First-principles data

PBE0-D3(BJ)//ωB97X-D3(BJ) predicts that dissociative electron attachment to gas-phase W(CO)$_{4}$(py) yielding W(CO)$_{4}$⁻ and pyridine (py: pyridine) (remark: not checked against measurements) has an E$_{th}$ (thermochemical, 0 K) of -0.25 eV.